Calculated properties

Mg$_2$TiGeO$_6$ in R3 / DFT (LDA) / calculated max. energy gap near E$_F$ 3.059 eV / calculated highest occupied to lowest unoccupied eigenvalue gap 3.059 eV
aluminium trichloride (AlCl3) in C2/m, two-dimensional (2D) nanosheet, 2-layer stack / r2SCAN+D4 / cleavage energy 0.16 J/m²
lutetium scandium nitride LuSc$_2$N$_3$ in P$\bar{3}$m1, C-for-N substitution (next to 6 Sc), with 16.7% carbon / DFT-PBEsol / electronic DOS in a window of about ±0.4 eV centered on the Fermi energy 0.175 states/eV per atom
GaAl2As3 in P3m1, (11-20) surface, 8.0 Å film / DFT (LDA) / valence band maximum below the vacuum level 5.32 eV
In3P2Sb in P3m1, neutral In vacancy (next to 3 P and 1 Sb), under +2% of biaxial strain in the (0001) plane ({111} on the underlying cubic axes), 24-atom cell, from the pure elements / PET-OMat-S (machine-learned potential) / defect formation enthalpy ΔH$_f$ 1.84 eV
KSr2AsI2 in P-6m2, (11-20) surface, 9.0 Å film / PBEsol+D3(BJ) / valence band maximum below the vacuum level 2.74 eV
TiMoS$_2$Se$_2$ in P3m1 / GFN1-xTB (tight binding) / electronic DOS in a window of about ±0.4 eV centered on the Fermi energy 0.329 states/eV per atom
palladium tantalum selenide PdTa$_2$Se$_5$ in Cmcm / optB86b-vdW / electronic DOS in a window of about ±0.4 eV centered on the Fermi energy 0.256 states/eV per atom
ordered WSe$_{0.5}$Te$_{1.5}$ in P3m1, neutral interstitial W, supercell size: 24 atoms, reference: pure elements / rev-vdW-DF2 / defect formation enthalpy ΔH$_f$ 4.05 eV
PbCdSeTe(11$\bar{2}$0) surface in R3m, d$_{slab}$ = 6.5 Å / DFT-PBE / surface energy σ 0.17 J/m²
Ti-In compound TiIn in P4/mmm / DFT-PBEsol / average volume per atom 18.4 Å³ per atom
Mo4CoPtNi2 in P4/mmm / DFT-PBEsol / average volume per atom 13.3 Å³ per atom
Cd$_2$ZnS$_2$Se(1 0 0) surface in Imm2, d$_{slab}$ = 8.1 Å / DFT-PBEsol / surface energy σ 0.40 J/m²
In2GaAs2Sb in P3m1, (11-20) surface, 6.6 Å film / DFT-PBE / valence band maximum below the vacuum level 4.88 eV
ordered Al$_{0.5}$Ga$_{1.5}$NP in P3m1 / WC / calculated energy gap 0.00 eV
FeSi in P63/mmc / DFT-PBE / electronic DOS in a window of about ±0.2 eV centered on the Fermi energy 0.739 states/eV per atom / mean carrier speed at the Fermi energy 3.702 10⁵ m/s / highest spin magnetic moment among all atomic sites 0.880 Bohr magnetons
lead silicide PbSi$_5$ in P3m1, (11$\bar{2}$0) facet, d$_{slab}$ = 4.0 Å / DFT-PBEsol / electronic DOS in a window of about ±0.2 eV centered on the Fermi energy 0.542 states/eV per atom
ferroelectric LiNbO$_3$(11$\bar{2}$0) surface in R3c, d$_{slab}$ = 10.4 Å / DFT-PBE / valence band maximum below the vacuum level 6.66 eV
ordered ZnS$_{0.25}$Se$_{0.25}$Te$_{0.5}$ in P3m1 / SevenNet-l3i5 (machine-learned potential) / average volume per atom 25.8 Å³ per atom
2H-WSSe in P6$_3$mc, 2D slab, 3L / hybrid DFT (HSE06) (remark: doubtful) / valence band maximum below the vacuum level 4.12 eV
YScIn$_2$AlN$_5$ in Imm2 / DFT-PBE / mean bond length at the Y site for 6-fold coordination 2.367 Å
PbSn$_4$SeTe$_4$ in Fmm2, Sb-for-Te substitution (site 2 of 4), substitution level 1/12 / DFT-PBE / lattice parameter c 32.18 Å / ⟨d$_{NN}$⟩ (dopant site, 6-fold coordination) 3.133 Å / lattice volume change on a per-atom basis -1.153 %
Ag2InGaTe4 in I-4 / DFT-PBEsol / ρ$_{calc}$ 6.021 g/cm3 / average nearest-neighbor distance 2.687 Å / a-axis length 6.347 Å / lattice parameter c 12.47 Å / mean bond length at the In site for 4-fold coordination 2.806 Å / mean bond length at the Ga site for 4-fold coordination 2.641 Å
AlB2-type TaB$_2$ in P6/mmm, neutral O at an interstitial site, Ta-rich case, periodic cell with 24 atoms / DFT-PBE (remark: doubtful: it includes the strain energy of another functional's geometry) / defect formation enthalpy ΔH$_f$ 2.54 eV